Simulation summary

ZrO(CN2) [Imm2, no. 44]; rev-vdW-DF2; formation energy -1.20 eV per atom
CoPdF6 [R-3, no. 148]; r2SCAN+U; formation energy -1.84 eV per atom
LuAsOBr [P-3m1, no. 164]; r2SCAN; formation energy -2.36 eV per atom
YCo3Ni2 [P6/mmm, no. 191]; PBE; formation energy -0.19 eV per atom
Na2HgO2 [I4/mmm]; PBE; formation energy -1.08 eV per atom
CoNi2Al4 [P4/mmm]; r2SCAN; formation energy -0.52 eV per atom
NiO(OH) [P21/m]; r2SCAN+U; formation energy -1.01 eV per atom [experiment: NiO(OH) (phase not stated): formation enthalpy -391.2 kJ/mol, or -1.014 eV/atom (298 K)]
Na2MnO4 [Cmcm, no. 63]; r2SCAN+U; formation energy -1.60 eV per atom [experiment: Na2MnO4 (phase not stated): formation enthalpy -1156 kJ/mol (298 K)]
SiB4CP4 [R3m, no. 160]; PBE; formation energy -0.35 eV per atom
Na2Pd2Sn [R-3m, no. 166]; r2SCAN; formation energy -0.33 eV per atom
SrBeSi [P-6m2, no. 187]; r2SCAN; formation energy -0.32 eV per atom
RbNbF6 [R3m, no. 160]; PBE; formation energy -3.15 eV per atom
SmMo2Al4 [I4/mmm, no. 139]; r2SCAN; formation energy -0.40 eV per atom
H4P2O3Cl2 [P1, no. 1]; r2SCAN+D3; formation energy -1.04 eV per atom
SmCo3B2 [P6/mmm], no spin; PBE; formation energy -0.43 eV per atom
Sb2TeSe2 [P21/m]; r2SCAN+rVV10; formation energy -0.22 eV per atom
HfTa3B4 [Pm, no. 6]; r2SCAN; formation energy -0.87 eV per atom
KMnCl4 [R-3, no. 148]; r2SCAN+U; formation energy -1.59 eV per atom
AgNiF3 [C2/m, no. 12]; r2SCAN+U; formation energy -1.81 eV per atom
KCuO [I4/mmm, no. 139]; HSE06; formation energy -1.02 eV per atom
Ca3BiI3 [Pm-3m, no. 221]; PBE; formation energy -1.37 eV per atom
half-Heusler LiMgP [F-43m, no. 216]; r2SCANh; formation energy -0.92 eV per atom
Ni3Bi2S2 [C2/m]; r2SCAN+rVV10; formation energy -0.34 eV per atom
SiCO4 [I-4, no. 82]; r2SCAN; formation energy -1.95 eV per atom
LiScSi2O6 pyroxene [C2/c, no. 15]; PBE; formation energy -2.91 eV per atom
Cu2Hg(CN)4 [P1, no. 1]; r2SCAN+rVV10; formation energy 0.48 eV per atom
Sr3Ga2P4 [C2/c, no. 15]; r2SCAN+rVV10; formation energy -1.06 eV per atom
Li4Fe6O11 [C2, no. 5]; HSE06; formation energy -1.86 eV per atom
BiCdTe2Br [C2/m, no. 12]; r2SCAN+rVV10; formation energy -0.49 eV per atom
Ba2SrHf2O7 [I4/mmm]; PBE0; formation energy -3.33 eV per atom
CeRh3Si2 [Imma, no. 74]; r2SCAN; formation energy -1.10 eV per atom
K2TlVO4 [Ccc2, no. 37]; r2SCAN; formation energy -2.10 eV per atom